adsorbed CoCl2 reacting with adsorbed H to give adsorbed CoCl plus adsorbed HCl on the Si-terminated (111) surface of CoSi2 precovered with 10.8 H per nm², A = 1.12 nm²; r2SCAN+rVV10//rev-vdW-DF2 (remark: the same calculation in rev-vdW-DF2 missed its lab check on clean surfaces' barriers; the layer rearranges into a higher form than its reference, and a lower one may exist; the clean surface's value is doubtful; the barrier may be too low, as DFT didn't follow the whole path); energy of the transition state less that on the clean surface, both relative to the gas: 0.54 eV
SiH3N(CH3)2(ads) → N(CH3)2(ads) + SiH3(ads) on TaSi2(10-12) (Si termination, Br precoverage 7.9 nm⁻²), A = 1.53 nm²; rev-vdW-DF2 (remark: this method missed its lab check on clean surfaces' barriers; the layer has a lower arrangement that the search missed; the saddle has no imaginary mode on a rigid slab; the surface itself rearranges; the layer rearranges into a higher form than its reference, and a lower one may exist; may include a further rebuilding of the surface; a lower path, on which other bonds change too, may exist; it binds differently on the clean surface); energy of the transition state less that on the clean surface, both relative to the gas: 4.43 eV
the reaction H2* + I* → HI* + H* on Al-terminated Al3Ta(110) precovered with 6.5 I per nm², 1.4 nm² cell; rev-vdW-DF2 (remark: this method missed its lab check on clean surfaces' barriers; the layer has a lower arrangement that the search missed; the layer rearranges into a higher form than its reference, and a lower one may exist; only an estimate, as no saddle converged); energy of the transition state less that on the clean surface, both relative to the gas: 0.92 eV
the reaction NiCp2* → Ni(Cp)* + (Cp)* on Ni/Si-terminated NiSi(111) precovered with 3.9 I per nm², 1.54 nm² cell; rev-vdW-DF2 (remark: this method missed its lab check on clean surfaces' barriers; the layer rearranges into a higher form than its reference, and a lower one may exist; DFT didn't follow the whole path; the clean surface's value is doubtful); energy of the transition state less that on the clean surface, both relative to the gas: 0.30 eV
reaction Si2Cl6* → 2 SiCl3* on Co/Si-terminated CoSi(100) precovered with 1.9 (Cp) per nm², A = 1.56 nm²; optB88-vdW//rev-vdW-DF2 (remark: the same calculation in rev-vdW-DF2 missed its lab check on clean surfaces' barriers; the barrier may be far too high, as the path may not begin at the reactant's lowest pose; the clean surface's value is doubtful; the clean surface's cell may differ in width); energy of the transition state less that on the clean surface, both relative to the gas: 0.87 eV
the reaction Ir(CH2CHCH2)3* → Ir(CH2CHCH2)2* + CH2CHCH2* on Ir(111) precovered with 1.9 CH2CHCH2 per nm², 1.61 nm² cell; optB88-vdW//rev-vdW-DF2 (remark: the same calculation in rev-vdW-DF2 missed its lab check on clean surfaces' barriers; it binds differently on the clean surface; the clean surface's value is doubtful); energy of the transition state less that on the clean surface, both relative to the gas: 0.56 eV
reaction Rh(acac)(cod)* + O* → Rh(CH3C(O)CHC(CH2)O)(cod)* + OH* on Rh(111) precovered with 7.6 O per nm², 1.57 nm² cell, acac: acetylacetonate, cod: 1,5-cyclooctadiene; optB88-vdW//rev-vdW-DF2 (remark: the same calculation in rev-vdW-DF2 missed its lab check on clean surfaces' barriers; the layer has a lower arrangement that the search missed; the layer rearranges into a higher form than its reference, and a lower one may exist; the search may have missed a lower arrangement of the layer; the clean surface's cell may differ in width; it binds differently on the clean surface); energy of the transition state less that on the clean surface, both relative to the gas: 2.03 eV
reaction Ru(CH2CHCH2)2(cod)* → Ru(CH2CHCH2)(CH2CCH2)(cod)* + H* on Ru(0001) precovered with 10.1 H per nm², 1.59 nm² cell, cod: 1,5-cyclooctadiene; rev-vdW-DF2 (remark: this method missed its lab check on clean surfaces' barriers; the search may have missed a lower arrangement of the layer; it binds differently on the clean surface); energy of the transition state less that on the clean surface, both relative to the gas: 0.71 eV
NbBr5(ads) → NbBr4(ads) + Br(ads) on Si-terminated NbSi2(10-12), CH3-precovered at 6.5 nm⁻², A = 1.53 nm²; RPBE//rev-vdW-DF2 (remark: the barrier may be far too high, as the path may not begin at the reactant's lowest pose; the surface itself rearranges; the layer rearranges into a higher form than its reference, and a lower one may exist; may include a further rebuilding of the surface; only an estimate, as no saddle converged; it binds differently on the clean surface); energy of the transition state less that on the clean surface, both relative to the gas: 3.99 eV
the reaction Ru(Me-amd)2(CO)2* → Ru(CH3NC(CH3)NCH2)(Me-amd)(CO)2* + H* on Al-terminated RuAl(100) precovered with 14.9 Al per nm², 1.61 nm² cell, Me-amd: N,N'-dimethylacetamidinate; r2SCAN+rVV10//rev-vdW-DF2 (remark: the same calculation in rev-vdW-DF2 missed its lab check on clean surfaces' barriers; the surface itself rearranges; the layer is metastable; it binds differently on the clean surface); energy of the transition state less that on the clean surface, both relative to the gas: -0.27 eV
Si3H8(ads) → SiH3SiH2SiH2(ads) + H(ads) on Si-terminated NiSi2(111), PF3-precovered at 1.7 nm⁻², A = 1.15 nm²; r2SCAN+rVV10//rev-vdW-DF2 (remark: the same calculation in rev-vdW-DF2 missed its lab check on clean surfaces' barriers; only an estimate, as no saddle converged; it binds differently on the clean surface); energy of the transition state less that on the clean surface, both relative to the gas: -0.10 eV
splitting of an acac ligand from adsorbed Cu(acac)2, giving adsorbed Cu(acac) and co-adsorbed acac, on the Al-terminated (001) surface of θ-CuAl2 precovered with 1.6 CH3CH(CH2)CH3 per square nanometre, 1.83 nm² cell, acac: acetylacetonate; rev-vdW-DF2 (remark: this method missed its lab check on clean surfaces' barriers; the surface itself rearranges; counts from the reactant's rearranged layer; the clean surface's value is doubtful; it binds differently on the clean surface); energy of the transition state less that on the clean surface, both relative to the gas: -0.70 eV
reaction Ti(N(CH3)2)2Cl2* → Ti(N(CH3)2)Cl2* + N(CH3)2* on Si-terminated C54-TiSi2(111) precovered with 3.7 N(CH3)2 per nm², A = 1.36 nm²; optB88-vdW//rev-vdW-DF2 (remark: the same calculation in rev-vdW-DF2 missed its lab check on clean surfaces' barriers; the barrier may be too high, as the path starts above the reactants' lowest state; the layer rearranges into a higher form than its reference, and a lower one may exist; it binds differently on the clean surface); energy of the transition state less that on the clean surface, both relative to the gas: 3.22 eV
the reaction CH3CH2OH* → CH2CH2OH* + H* on Mo(110) precovered with 2.9 (CH3)3CN per nm², 1.75 nm² cell; rev-vdW-DF2 (remark: this method missed its lab check on clean surfaces' barriers; the clean surface's cell may differ in width); energy of the transition state less that on the clean surface, both relative to the gas: 0.68 eV
reaction SiF* → F* + Si* on Si-terminated tetragonal WSi2(112) precovered with 16.9 Si per nm², A = 1.24 nm²; RPBE//rev-vdW-DF2 (remark: the layer has a lower arrangement that the search missed; the surface itself rearranges; counts from the reactant's rearranged layer); energy of the transition state less that on the clean surface, both relative to the gas: 0.15 eV
Al(CH3)2Cl* → Al(CH3)2* + Cl* on F-precovered, Al-terminated Al3Ti(110) (15.0 F/nm²), A = 1.4 nm²; r2SCAN+rVV10//rev-vdW-DF2 (remark: the same calculation in rev-vdW-DF2 missed its lab check on clean surfaces' barriers; the layer has a lower arrangement that the search missed; the surface itself rearranges; the layer rearranges into a higher form than its reference, and a lower one may exist; may include a further rebuilding of the surface; only an estimate, as no saddle converged; it binds differently on the clean surface; the clean surface's value is doubtful); energy of the transition state less that on the clean surface, both relative to the gas: 0.05 eV